Computed values

| compound | symmetry | system | functional | remark | result |
|---|---|---|---|---|---|
| γ-lead tetragermanate | - | +2.4% [100] uniaxial strain | PBEsol | - | energy relative to the unstrained cell 2.693 meV/atom; uniaxial stress, positive in tension 2.866 GPa |
| Ge1 In2 P4 Sn1 | Fmm2, orthorhombic | (001) biaxial strain, ε_∥ = +3%, ε_⊥ = 0 | PET-OMAD-S (machine-learned potential) | - | energy relative to the unstrained cell 19.32 meV/atom; mean in-plane stress, positive in tension 4.042 GPa |
| Co1 Ga1 Ge1 Sc2 | C2/m, monoclinic | -4.5% [100] uniaxial strain, lateral dimensions fixed | MACE-MPA-0 (machine-learned potential) | - | energy relative to the unstrained cell 18.71 meV/atom; uniaxial stress, positive in tension -8.418 GPa |
| Mn4Ni5 | I4/mmm | +3% biaxial strain in the (001) plane, other dimensions held | CHGNet 0.3.0 (machine-learned potential) | not the ground state | energy relative to the unstrained cell 12.64 meV/atom; mean in-plane stress, positive in tension 5.680 GPa |
| C10H4Cl5NO2S | P-1, triclinic | -3% [001] uniaxial strain, lateral dimensions fixed | rVV10 | - | energy relative to the unstrained cell 1.008 meV/atom; uniaxial stress, positive in tension -0.747 GPa |
| Co5 Ir2 | R-3m, rhombohedral | (0001) biaxial strain, ε_∥ = +2.25%, ε_⊥ = 0 | PET-OMat-S (machine-learned potential) | - | energy relative to the unstrained cell 20.27 meV/atom; mean in-plane stress, positive in tension 11.18 GPa |
| dolomite CaMgC2O6 | R-3 | +1.6% uniaxial strain along [11-20], other dimensions held | r2SCAN | - | energy relative to the unstrained cell 1.755 meV/atom; uniaxial stress, positive in tension 3.244 GPa |
| Cu2ZnSnSSe3 | P1 | -0.5% uniaxial strain along [001] | r2SCAN | - | energy relative to the unstrained cell 0.137 meV/atom; uniaxial stress, positive in tension -0.382 GPa |
| CSe2 | P42/mnm | +0.75% shear strain between [110] and [001] | rVV10 | - | energy relative to the unstrained cell 0.016 meV/atom; shear stress 0.024 GPa |
| FeCo2Ga4 | I4/mmm | +2.4% biaxial strain in the (001) plane | PET-OMat-S (machine-learned potential) | - | energy relative to the unstrained cell 9.621 meV/atom; mean in-plane stress, positive in tension 4.829 GPa |
| Li1 Lu2 Nb1 O6 | P2_1/c, monoclinic | -1.6% equibiaxial strain in (010) | PBEsol | - | energy relative to the unstrained cell 2.968 meV/atom; mean in-plane stress, positive in tension -2.650 GPa |
| Ag1 Cd1 Ga1 Se1 Te2 | Cc, monoclinic | +3% equibiaxial strain in (100) | MACE-MPA-0 (machine-learned potential) | - | energy relative to the unstrained cell 12.06 meV/atom; mean in-plane stress, positive in tension 2.000 GPa |
| Ba1 O6 Sr1 Ti1 Zr1 | F-43m, cubic | +4.5% [001] uniaxial strain, lateral dimensions fixed | r2SCAN | - | energy relative to the unstrained cell 23.22 meV/atom; uniaxial stress, positive in tension 11.66 GPa |
| silicon(IV) oxide | Ia-3d, cubic | -1.5% equibiaxial strain in (111) | PBEsol | - | energy relative to the unstrained cell 2.197 meV/atom; mean in-plane stress, positive in tension -1.219 GPa |
| TiZr3SSe7 | P3m1 | +3.6% biaxial strain in the (0001) plane, other dimensions held | r2SCAN+D3(BJ) | doubtful: two programs disagree under rVV10 | energy relative to the unstrained cell 26.83 meV/atom |
| B1 Ni2 Pd1 | Cmcm, orthorhombic | +0.5% equibiaxial strain in (001) | MACE-MPA-0 (machine-learned potential) | - | energy relative to the unstrained cell 0.409 meV/atom; mean in-plane stress, positive in tension 1.232 GPa |